Simulation summary

Crystal & Space group & System & Theory & Remark & Mean discharge potential against lithium with a lower cut-off of 0.05 V from the random-phase approximation (RPA) [V] \\
\hline
CrMn3P4 & Pm & - & the RPA on a reaction (on r2SCAN's orbitals, with some energies from r2SCAN) & from its rivals & 0.74 \\
Ni$_5$O$_6$ & C2/m & - & the RPA on a reaction (on r2SCAN's orbitals, with some energies from r2SCAN) & from its rivals & 2.13 \\
NbTaO$_4$ & C2/m & reaction: anode_Li & the RPA on a reaction (on r2SCAN's orbitals, with some energies from r2SCAN) & from its rivals & 0.98 \\
titanium monoxide (TiO) & P$\bar{6}$2m & - & the RPA on a reaction (on r2SCAN's orbitals) & - & 0.46 \\
FeMn$_3$S$_6$ & R$\bar{3}$ & - & the RPA on a reaction (on r2SCAN's orbitals, with some energies from r2SCAN) & from its rivals & 1.66 \\
copper disulfide (CuS$_2$) & Pnnm & - & the RPA on a reaction (on r2SCAN's orbitals) & - & 2.20 \\
skutterudite-type nickel triphosphide & - & - & the RPA on a reaction (on r2SCAN's orbitals) & - & 0.96 \\
TiNb3O6 & R-3 & - & the RPA on a reaction (on r2SCAN's orbitals) & - & 0.88 \\
Mn$_2$NiS$_4$ & Fd$\bar{3}$m & - & the RPA on a reaction (on r2SCAN's orbitals, with some energies from r2SCAN) & from its rivals & 1.73 \\
MoCu$_3$Se$_4$ & P$\bar{4}$3m & - & the RPA on a reaction (on r2SCAN's orbitals, with some energies from r2SCAN) & from its rivals & 1.56 \\